First-principles data

With vdW-DF-cx, we obtain for neutral interstitial hydrogen in W3MoS3Te5 [P1] (vs. pure elements, 24 atoms/cell) (remark: doubtful: it includes the strain energy of another functional's geometry) a defect formation enthalpy ΔHf of 0.53 eV. With r2SCAN meta-GGA, we obtain for an yttrium substitutional on lanthanum (20-fold site) in La3Pt8Ni [R-3m] (1 out of 12) a substitutional energy of 0.54 eV. With HSE06 hybrid DFT, we obtain for CaIn2Ir4Sn4 (001) [I-42m] (14.5 Å thick film) a WF of 4.76 eV. With DFT-LDA, we obtain for zinc monoxide [I4/m] (remark: doubtful: it includes the strain energy of another functional's geometry) a formation enthalpy of -1.59 eV/atom. When ZnO (zincite, P63mc) is measured, the formation enthalpy is -348.3 kJ/mol (298 K). With HSE06 hybrid DFT, we obtain for a neutral Hf interstitial in HfZr2Pd [P4/mmm] (32-atom cell) an electronic DOS in a window of about ±0.4 eV centered on the Fermi energy of 0.752 states/eV per atom. Calculations on Li substituting for Pd (4-fold site) in La2Pd3CuAl4 [P-4m2] (1 in 12) with HSE06 hybrid DFT (remark: doubtful: it includes the strain energy of another functional's geometry) yield a substitutional energy of 1.94 eV. With MACE-MPA-0 (machine-learned potential), we obtain for BaSrLaFeO6 [F-43m] (remark: not the ground state) an average volume per atom of 14.9 Å³ per atom. Calculations on a neutral vacancy on the tungsten sublattice (site 1 of 3) in VWN2 [P3m1] (supercell size: 48 atoms) with r2SCAN meta-GGA yield an average outward relaxation of the first-neighbor shell around the defect of 0.054 Å and a max. displacement of host atoms of 0.125 Å. Calculations on a bismuth substitutional on arsenic in BaPtAs2O8 [C2/m] (1 out of 6) with HSE06 hybrid DFT (remark: doubtful: two programs disagree under PBEsol) yield a substitutional energy of 3.60 eV. With DFT-LDA, we obtain for the (11-20) surface of RbK3Na2As2 [P3m1] (5.3 Å film) a CBM depth below vacuum of 2.35 eV. Calculations on a sulfur substitutional on nitrogen in Zr3InN2 [P63/mmc] (1 out of 12) with GAM yield an electronic DOS in a window of about ±0.4 eV centered on the Fermi energy of 0.420 states/eV per atom. With DFT-LDA, we obtain for a silicon substitutional on arsenic in Y8ZnAs3Te4 [R-3m] (1 out of 6) an electronic DOS in a window of about ±0.4 eV centered on the Fermi energy of 0.451 states/eV per atom. With rVV10, we obtain for an isolated sheet of ScTeSe4 [C2/m] (layer number N = 1) an electronic DOS in a window of about ±0.2 eV centered on the Fermi energy of 0.624 states/eV per atom. Calculations on the (110) surface of Ir2CoZn [P4mm] (3.8 Å film) with DFT (PBEsol) yield a mean NN distance of 2.470 Å, an extent of the slab's atomic coordinates along the surface normal of 2.612 Å and a shortest nearest-neighbor distance of 2.368 Å. With PET-OMAD-S (machine-learned potential), we obtain for a neutral vacancy on the niobium sublattice in Ta2Nb2VN5 [P-6m2] (vs. pure elements, 40 atoms/cell) a defect formation enthalpy ΔHf of 2.95 eV. With rSCAN, we obtain for MgPb2SSe2 (010) [Imm2] (11.8 Å thick film) an E_vac − E_VBM of 4.45 eV.